First-principles data

[PBE] AgCu₂Sn intermetallic (Pmn2₁), (100) surface plane, 4.4 Å film: work function φ = 4.60 eV
[PBE] L10 FePt (P4/mmm), (101) surface, 8.7 Å film: work function φ = 5.00 eV
[PBEsol] CaF2-type PtAl₂, (111) surface plane, 13.6 Å film: work function φ = 4.23 eV
[PBE] hafnium tantalum carbide HfTa₂C₃ (Immm), (001) surface plane, 4.8 Å film: work function φ = 4.28 eV
[r²SCAN] Sn, (001) film, about 9 Å thick (remark: doubtful): work function φ = 4.06 eV
[LDA] ZrMoS4 (Pmmn), sheet, 1 layer: work function φ = 6.27 eV
[PBE] niobium phosphide NbP (I4₁md), (110) surface plane, 7.0 Å film: work function φ = 3.94 eV
[PBE] CsCl-type RuAl, (110) surface plane, 6.4 Å film: work function φ = 4.71 eV
[PBE] titanium vanadium silicide TiVSi₂ (Immm), (100) surface plane, 3.4 Å film: work function φ = 3.68 eV
[PBE] rock-salt ZrN (Fm-3m), (001) surface, 11.5 Å film: work function φ = 2.36 eV [expt.: ZrN (Fm-3m): work function = 3.9 eV]
[r²SCAN] ruthenium cobalt silicide RuCoSi₄ (C2/m), (110) surface plane, 7.1 Å film: work function φ = 4.78 eV
[PBEsol] AgMg₃ intermetallic, film, in (0001) orientation,, about 12 Å thick, with Cd for the outermost Ag: work function φ = 3.99 eV
[PBEsol] Co₂Cu₃ intermetallic (Immm), (001) surface plane, 18.4 Å film: work function φ = 4.84 eV
[PBE] ScZrCu₂ intermetallic (P4/mmm), (110) surface plane, 4.5 Å film: work function φ = 3.53 eV
[PBEsol] bcc Fe (Im-3m), (001) surface, 5.7 Å film: work function φ = 3.54 eV [expt.: work function = 4.4 eV ((001) face, approximate value)]
[PBE] Al₂Cu intermetallic (C2/m), (001) surface plane, 9.0 Å film: work function φ = 4.12 eV